- CuAc2O4 (I4/mmm): r2SCAN+rVV10 magnetic moment 0.0 Bohr magnetons per atom
- trigonal ZrNS (P-3m1): r2SCAN+rVV10 magnetic moment 0.0 Bohr magnetons per atom